[r²SCAN+rVV10] Cr2LaAs3 [P63/mmc, hexagonal]: E_form = -0.80 eV atom⁻¹
[r²SCAN+rVV10] Sn3TiO5 [I4/mmm, tetragonal]: E_form = -1.84 eV atom⁻¹
[DFT-r2SCAN] Ir9Os3Fe4 [Pm-3n, cubic]: E_form = 0.01 eV atom⁻¹
[DFT-r2SCAN] Zn2Gd2O5 [Pm, monoclinic]: E_form = -2.74 eV atom⁻¹
[DFT-r2SCAN] Sc2ZnS4 [P4/mmm, tetragonal]: E_form = -1.54 eV atom⁻¹
[r²SCAN+rVV10] HfAl2S5 [C2/m, monoclinic]: E_form = -1.43 eV atom⁻¹
[DFT-r2SCAN] VInNdN3 [P21/c, monoclinic]: E_form = -1.05 eV atom⁻¹
[r²SCAN+rVV10] calcium zirconium selenide (CaZrSe3) [Cmcm, orthorhombic]: E_form = -1.82 eV atom⁻¹
[r²SCAN+rVV10] MgPtTe [F-43m]: E_form = -0.70 eV atom⁻¹
[DFT-r2SCAN] Mg3B2N4 [P2/c, monoclinic]: E_form = -1.08 eV atom⁻¹
[revTPSS] Hf3GeC2 [P63/mmc, hexagonal]: E_form = -1.01 eV atom⁻¹
[r²SCAN+U] MgCu3Si4O12 [Pmc21, orthorhombic]: E_form = -2.40 eV atom⁻¹